Calculated properties

When one CH4 molecule in C$_{96}$H$_{54}$ model of a-C:H at 36 at% H is calculated with r2SCAN+rVV10 (remark: not checked against measurements; the glass is a bond-switching model), the incorporation energy at the lowest-energy site (relative to the isolated gas species, negative if bound, median of 5 supercells) is -0.31 eV and the energy of solution from the free gas into the most stable site, zero-point energy included (negative if bound, median of 5 simulation cells) is -0.26 eV.

We ran RPBE on a substitutional Mg impurity at the Mo site ($\mathrm{Mg_{Mo}}$) in Mo$_3$Al [Pm$\bar{3}$n] (remark: not checked against measurements) and found that its formation energy relative to the most stable Mg site in the extreme Mo-rich limit, where a native defect has zero formation energy is 1.73 eV, its formation energy relative to the most stable Mg site in the extreme Al-rich limit, where a native defect has zero formation energy is 0.00 eV and its ΔE$_f$ relative to the most stable Mg site (midpoint chemical potentials) is 0.47 eV.

We ran r2SCAN+rVV10 on MeCHO adsorbed on bare β-Mo2N(001) (undissociated, 0.69 molecules/nm²) (remark: the surface is metastable, as it has a lower form) and found that its Q$_{Bader}$(adsorbate), net is -0.93 e and its Δφ upon adsorption is -0.22 eV.

We ran r2SCAN+rVV10 on RuO4 adsorbed on Ir (111), bare (A = 1.02 nm² per cell) (remark: a lower, reacted state exists) and found that its adsorption energy for molecular (undissociated) adsorption, negative if favorable is -3.40 eV.

We ran HISS on host Hf-O bond close to the interface of an amorphous HfO$_2$ film on amorphous InGa$_3$Zn$_2$O$_8$ (3.0 Å into the amorphous HfO2 from interface 1, total charge 0, reaction: among the atoms of Hf-O + HF, a step that breaks O-Hf, O-H, O-Hf, O-Hf, Hf-O, Hf-O and Hf-F and forms Zn-O, O-Hf, O-Hf, O-Hf, O-Hf, O-Hf, O-H, Hf-F, Hf-O, Hf-F and Hf-O) (remark: one path at one site in one model; a more direct path may be much lower; may include a change elsewhere in the stack; more than one step, with one saddle converged; not checked against measurements) and found that its ΔE‡ (forward) is 0.94 eV and its activation energy for the reverse reaction, E$_a$,r is 0.89 eV.

We ran r2SCAN+rVV10 on the reaction Zr-O + H2O → Zr-OH + H-O of one molecule with one Zr-O bond in ZrSiO$_4$ glass (single representative site, initially r(Zr–O) = 2.12 Å, 7 O on the attacked Zr, 3 Zr on the leaving O, angles to the bond 109°/132°, transition state) (remark: a learned potential made the glass; other bonds change too; the attacked bond doesn't fully break) and found that its Zr–O distance (attacked atom to leaving atom) is 2.24 Å, its d(Zr–O) between the attacked atom and the O from the molecule is 2.20 Å, its r(O_mol···H_transferred) is 1.71 Å and its internuclear distance r from the migrating H to the leaving-group O is 0.99 Å.

We ran ωB97M-V//ωB97X-D3(BJ) on TaCl$_5$⁺ → Cl⁺ + TaCl$_4$ in the gas phase (remark: not checked against measurements) and found that its dissociation energy at 0 K is 6.22 eV.

We ran r2SCAN-D4//ωB97X-D3(BJ) on dissociative ionization of gaseous BF(OH$_2$) by electron impact to give BF + H$_2$O⁺ + 2 e⁻ (remark: not checked against measurements; the neutral has a lower form) and found that its thermodynamic threshold (T = 0 K) is 12.43 eV.

We ran rev-vdW-DF2//r2SCAN+rVV10 on an inhibitor layer of hexamethyldisilazane (bound by SiMe3(NHSiMe3) → SiC3H10N* + SiC3H9*) on Mo (110), bare (A = 1.54 nm² per cell) (remark: r2SCAN+rVV10 missed its lab check on layers' densities and losses) and found that its saturation packing density, limited by available sites or by a loss of over 0.8 eV in energy gain relative to the first molecule is 1.3 molecules per nm².

We ran transition-state theory on rev-vdW-DF2//r2SCAN+rVV10 on the reaction O-H* + MoCl5 → O-MoCl4* + HCl at a full inhibitor layer of 1-octanethiol (bound by OctSH + OH* → C8H17S* + H2O; 4.5 per nm²), less one molecule per cell, on amorphous Al$_2$O$_3$ with 7.2 OH/nm² (surface cell area 1.11 nm², p = 10 Pa) (remark: not checked against measurements; no saddle was found; one patch of a glass that a learned potential made; the products lie above the transition state; the slab has a lower form; with estimated vibrations) and found that its log10 of net reaction events per site per second at 250 °C, disregarding competing reactions is -9.0, its log10 of net reaction events per site per second at 400 °C, disregarding competing reactions is -6.6 and its log10 of net reaction events per site per second at 550 °C, disregarding competing reactions is -5.1.

When a substitutional O impurity at the P site ($\mathrm{O_{P}}$) in cubic AlP (q = +1, with off-site relaxation of the oxygen atom) is calculated with PBEsol (partly with r2SCAN force constants) + T-matrix (remark: not checked against measurements; the defect's scattering is probably a little low; a weak resonance can come from the cell's size), the frequency of resonant phonon scattering is 5.9 THz.

We ran r2SCAN-D4//PBE0-D3(BJ) on the gas-phase reaction Sr(mmp)2 → Sr(mmp) + mmp (mmp: 1-methoxy-2-methyl-2-propoxo) (remark: not checked against measurements) and found that its ΔH$_{diss}$(298 K) of the bond is 406.0 kJ/mol.

We ran PBE0-D3(BJ)/SMD//B3LYP-D4 with no outer waters on the aqueous conversion of [Ru(C6H5O7)(OH)(H2O)2]⁻ (octahedral, doublet, ligand bound by 1 alcohol O and 2 carboxyl O, protonated at carboxyl O) to [Ru(C6H4O7)(H2O)3]⁻ (octahedral, doublet, ligand bound by 1 alcohol O and 2 carboxyl O) (balanced by liquid water; ligand, in any protonation state: citrate) (remark: not checked against measurements) and found that its change in standard Gibbs free energy at 25 °C is 18.8 kJ/mol.

We ran RPBE//r2SCAN+rVV10 on platinum (111) surface, bare before adsorption, with 11.2 × 10¹⁴ Cl atoms/cm² adsorbed (surface area of 0.80 nm² per cell) (remark: a rebuilt layer, which a real surface needn't reach; r2SCAN+rVV10 missed its lab check on level shifts; r2SCAN+rVV10's magnetism here may be an artefact) and found that its work function (WF) is 6.78 eV and its shift in work function (ΔΦ) caused by the surface modification is 1.28 eV.

When an extra Ag atom in hydrogenated amorphous silicon, with 10% H (charge 0, mean over cells' lowest sites) is calculated with DD-PBE0 on r2SCAN geometries (remark: not checked against measurements; a learned potential made the glass; charge or spin leaves the guest in some cells; the glass settled further in some cells), the E$_{sol}$ (ref. free Ag atom) is -1.88 eV.

We ran RPBE//r2SCAN+rVV10 on the reaction SiH4(g) → SiH3* + H* (dissociative adsorption) at the two atoms of one dimer (bare Si and bare Si) on clean Si(001)-2×1, strained by +3.0% in its plane (2.51 nm² cell) (remark: not checked against measurements) and found that its adsorption energy before reaction, E(adsorbed) − E(separated) is -0.01 eV and its E$_{rxn}$ (product vs. separated reactants) is -1.77 eV.